Simulation summary

We ran r2SCAN with HSE06 band edges on the F self-interstitial in lithium hexafluoroarsenate (LiAsF6) in #148 (at the allowed chemical potentials that minimize its formation energy) and found that its defect formation energy E^f for a mid-gap Fermi level is 2.48 eV.

We ran r2SCAN+rVV10 with HSE06 band edges on interstitial H in HgGa4Sb4Te in #160 (at the allowed chemical potentials that minimize its formation energy) and found that its defect formation energy E^f for a mid-gap Fermi level is 1.77 eV.

When a F-on-O antisite defect in silver fluorosulfate (AgSO3F) in #4 (Wyckoff position 2a at (0.06, 0.27, 0.75), chemical potentials most favourable to the defect) is calculated with r2SCAN with HSE06 band edges, the defect formation energy E^f for a mid-gap Fermi level is 0.77 eV.

When the O vacancy in ilmenite-type zinc metagermanate (at the allowed chemical potentials that minimize its formation energy) is calculated with r2SCAN with HSE06 band edges (remark: further charges may be stable), the defect formation energy E^f for a mid-gap Fermi level is 0.42 eV.

We ran r2SCAN with HSE06 band edges on P vacancy in BeZnSi2P4 in I-4 (in the growth that favours it most) and found that its defect formation energy E^f for a mid-gap Fermi level is 2.54 eV.

We ran r2SCAN with HSE06 band edges on the O self-interstitial in Ba3P6O6N8 in #147 (chemical potentials set by the host's decomposition products) and found that its defect formation energy E^f for a mid-gap Fermi level is 1.97 eV.

When the Mg vacancy in MgZn2O3 in #44 (at the allowed chemical potentials that minimize its formation energy) is calculated with r2SCAN with HSE06 band edges (remark: further charges may be stable), the defect formation energy E^f for a mid-gap Fermi level is 3.73 eV.

When interstitial Cr in zincblende GeSi (at the allowed chemical potentials that minimize its formation energy) is calculated with r2SCAN with HSE06 band edges, the defect formation energy E^f for a mid-gap Fermi level is 2.79 eV.

When Te on Se's site in SrCaTeSe in R3m (in the growth that favours it most) is calculated with r2SCAN+rVV10 with HSE06 band edges, the defect formation energy E^f for a mid-gap Fermi level is -0.03 eV.

When F at the O position in two-layer pseudowollastonite (calcium metasilicate) in #15 (at (0.23, 0.4, 0.39), Wyckoff 8f, defect E_form minimized over allowed chemical potentials) is calculated with r2SCAN with HSE06 band edges, the defect formation energy E^f for a mid-gap Fermi level is 0.12 eV.

When Cu vacancy in Cu2InBSe4 in I-4 (site 2c at 0 0.5 0.25, in the growth that favours it most) is calculated with r2SCAN with HSE06 band edges, the defect formation energy E^f for a mid-gap Fermi level is -0.41 eV.

We ran r2SCAN with HSE06 band edges on O vacancy in Ga4SiO8 in C2/m (site 4i at 0.35 0 0.54, in the growth that favours it most) (remark: further charges may be stable) and found that its defect formation energy E^f for a mid-gap Fermi level is 0.76 eV.

When interstitial H in MgMo3S4 in #2 (at the allowed chemical potentials that minimize its formation energy) is calculated with r2SCAN with HSE06 band edges, the defect formation energy E^f for a mid-gap Fermi level is 1.52 eV.

We ran r2SCAN with HSE06 band edges on the N self-interstitial in SrSiN2 in #14 (at the allowed chemical potentials that minimize its formation energy) and found that its defect formation energy E^f for a mid-gap Fermi level is 3.69 eV.

We ran r2SCAN with HSE06 band edges on Er at the La position in double perovskite La2MgGeO6 (at the allowed chemical potentials that minimize its formation energy) and found that its defect formation energy E^f for a mid-gap Fermi level is 0.69 eV.

When a N-on-Si antisite defect in beta-silicon nitride in #176 (at the allowed chemical potentials that minimize its formation energy) is calculated with r2SCAN with HSE06 band edges, the defect formation energy E^f for a mid-gap Fermi level is 9.44 eV.